Simulation summary

Task: estimate the r2SCAN result for CdCu₂Pd (P4/mmm, no. 123).
Answer: net spin moment 0.0 μB per atom

Task: estimate the r²SCAN+rVV10 result for Cs₄BrF₂ (R3̄m, no. 166).
Answer: net spin moment 0.0 μB per atom

Q: What does r2SCAN give for CdHgMg (Pnma, no. 62)?
A: The net spin moment is 0.0 μB per atom.

Task: estimate the optB86b-vdW result for Tl2PbS2 (P-3m1).
Answer: net spin moment 0.0 μB per atom

Task: estimate the r²SCAN+rVV10 result for Ti₂NaCO₂ (P3̄m1, no. 164).
Answer: net spin moment 0.0 μB per atom

Task: estimate the r2SCAN result for CdCuRa₂ (R3m, no. 160).
Answer: net spin moment 0.0 μB per atom

Task: estimate the r2SCAN result for Cd₂Au₂La (I4/mmm, no. 139).
Answer: net spin moment 0.0 μB per atom

Q: What does r2SCAN give for Ga₂PtBa₄ (P3̄m1, no. 164)?
A: The net spin moment is 0.0 μB per atom.

Task: estimate the r2SCAN result for Cd₅Rh₂ (Pbam, no. 55).
Answer: net spin moment 0.0 μB per atom

Q: What does vdW-DF-cx give for PtPdLi₂H₂ (P4/mmm, no. 123)?
A: The net spin moment is 0.0 μB per atom.

Task: estimate the r²SCAN+rVV10 result for BiKF₄ (P4/mmm, no. 123).
Answer: net spin moment 0.0 μB per atom

Task: estimate the PBEsol result for Sr₃Ge₂C₆H₃ (R3m, no. 160).
Answer: net spin moment 0.0 μB per atom

Q: What does r2SCAN give for TcP (Pnma)?
A: The net spin moment is 0.0 μB per atom.

Q: What does r2SCAN give for RbAg3Nb4O12 (Cm)?
A: The net spin moment is 0.0 μB per atom.

Task: estimate the r²SCAN+rVV10 result for LiIO₂F₂ (P2₁, no. 4).
Answer: net spin moment 0.0 μB per atom

Q: What does r2SCAN give for CdSrSbH (P4/nmm, no. 129)?
A: The net spin moment is 0.0 μB per atom.

Task: estimate the r²SCAN+rVV10 result for GaTlS₃ (Cmc2₁, no. 36).
Answer: net spin moment 0.0 μB per atom

Task: estimate the r2SCAN result for Nb₄AgLaO₁₂ (P2/c, no. 13).
Answer: net spin moment 0.0 μB per atom

Task: estimate the r²SCAN+rVV10 result for GaNaSe₂ (Fdd2, no. 43).
Answer: net spin moment 0.0 μB per atom

Q: What does PBEsol give for PtZrSi (Pnma, no. 62)?
A: The net spin moment is 0.0 μB per atom.

Q: What does r²SCAN+rVV10 give for Bi₂AgNd (P4/nmm, no. 129) (remark: 4f moments left out)?
A: The net spin moment is 0.0 μB per atom.

Task: estimate the PBE result for SnRb₂Te₅ (I4/mcm, no. 140).
Answer: net spin moment 0.0 μB per atom

Q: What does PBE give for GaRh₂Fe₃ (P3̄m1, no. 164)?
A: The net spin moment is 1.5 μB per atom.

Q: What does r2SCAN give for Ag2HgI4 (P21/m)?
A: The net spin moment is 0.0 μB per atom.